Simulation summary

Crystal & Case & Theory & Remark & Binding energy E$_b$ of the tungsten 4f7/2 level with respect to the Fermi energy after calibration to one experimental line [eV] & W 4f7/2 binding energy shift relative to the substrate peak [eV] \\
\hline
bare W(110) & surface W atom (bonded to 10 W, and to 2 F of the adsorbate; 0.1 Å above the adsorbate-free surface's top heavy atom) beside reacted ClF3 (split into Cl (on W) and 3 × F (on W)), coverage 0.88 per nm² & RPBE ΔSCF on r2SCAN+rVV10 geometries & its lab check passed, but had no case like this; other products may be lower & 31.50 & 0.11 \\